Calculated properties

Calculations on an O atom (bonded to 3 Ga; 3.52 Å from the defect) at an O vacancy (charge +2; the missing O was bonded to 3 Ga; nearest metals Ga at 2.1 Å, Ga at 2.4 Å, Ga at 3.0 Å, Ga at 3.2 Å and Ga at 3.5 Å) in am-Ga2O3 with r2SCAN (remark: such values missed their lab check; a learned potential made the glass; the structure isn't a minimum in HSE06; includes a lasting rearrangement of the glass) yield a quadrupole coupling C_Q of ¹⁷O of 6.04 MHz and a field-gradient asymmetry η of 0.09. Calculations on an O atom (bonded to 1 In and 3 Zn; 3.62 Å from the defect) at an O vacancy holding one H (charge +1; as H on metal; the missing O was bonded to 2 In and 1 Ga; nearest metals Ga at 1.8 Å, In at 2.3 Å, In at 2.4 Å, Ga at 3.3 Å and Zn at 3.4 Å) in low-density a-InGaZnO4 (ρ = 4.75 g/cm³) with LAK on r2SCAN geometries (remark: such values missed their lab check; a learned potential made the glass) yield a quadrupole coupling C_Q of ¹⁷O of 2.98 MHz. Calculations on gaseous Mn2(CO)10⁻ (doublet, anion of: dimanganese decacarbonyl) with ωB97X-D3(BJ) yield a Hirshfeld charge on each Mn atom of -0.10 e, a least positive Hirshfeld charge on one carbonyl ligand of -0.13 e, a most positive Hirshfeld charge on one carbonyl ligand of -0.07 e, a Hirshfeld spin population on each Mn atom of 0.39, a lowest Hirshfeld spin population on one carbonyl ligand of 0.00 and a highest Hirshfeld spin population on one carbonyl ligand of 0.03. Calculations on rs-MgO (16-f.u. supercell, 2 Mg replaced with Be) (one quasi-random cell, (111) film at 0% biaxial strain, space group Cm) with LDA (remark: not checked against measurements) yield a strain energy relative to the stress-free cell of 0.0 meV per formula unit and a mean in-plane stress (positive if tensile) of 0.0 GPa.